Computed values

| compound | symmetry | case | functional | remark | result |
|---|---|---|---|---|---|
| In$_{3}$AlP$_{3}$Sb | Cm | - | HISS | - | volume 25.8 Å³/atom |
| AgAuSn$_{2}$ | P4/mmm | - | DFT (LDA) | - | formation energy 0.02 eV/atom |
| ordered Rb$_{0.5}$Li$_{0.5}$Br | Immm | uniaxial strain ∥ [100]: +1.5%, transverse dimensions constant | DFT-r2SCAN | - | calculated smallest direct gap 4.856 eV |
| ordered As$_{2}$Se$_{1.5}$Te$_{1.5}$ | Cm | biaxial ε$_{∥}$ = -3%, (100) plane | M08-SO | - | calculated smallest direct gap 2.533 eV |
| double perovskite barium manganese tungstate | - | - | PBEsol+DMFT | not the ground state | largest lasting moment of a d shell in the paramagnet 4.809 μB; largest instantaneous moment of a d shell 4.828 μB |
| In2Se2S | Cm | - | r2SCAN+D3(BJ) | - | formation energy -0.73 eV/atom |
| CrSiTe$_{3}$ | R$\bar{3}$ | - | DFT (LDA) | - | formation energy -0.11 eV/atom |
| RuWO5 | I4mm | - | OFR2 | - | volume 16.9 Å³/atom |
| ordered Mg$_{0.5}$Zn$_{0.5}$O | P4/nmm | pressurized to 1.5 GPa | DFT-PBEsol | - | lowest optical phonon at the zone centre (negative if imaginary) 123.9 cm⁻¹; mean lattice thermal conductivity at 300 K 14.56 W/(m K); lattice thermal conductivity across the c axis at 300 K 16.24 W/(m K); lattice thermal conductivity along the c axis at 300 K 11.22 W/(m K); mean lattice thermal conductivity at 300 K with a single isotope of each element 14.84 W/(m K) |
| PbAl$_{2}$ZrO$_{6}$ | P$\bar{3}$m1 | - | r2SCAN+rVV10 | - | volume 12.1 Å³/atom |
| RuWP$_{2}$ | P6$_{3}$/mmc | - | PBEsol+DMFT | - | largest lasting moment of a d shell in the paramagnet 0.128 μB; largest instantaneous moment of a d shell 1.431 μB; mass enhancement of the quasiparticles 1.141 |
| PtSi$_{4}$C$_{4}$Sn | P3m1 | biaxial ε$_{∥}$ = +1.5%, (11$\bar{2}$0) plane | PET-OMat-S (machine-learned potential) | - | energy relative to the unstrained cell 6.464 meV/atom; mean in-plane stress, positive in tension 5.249 GPa |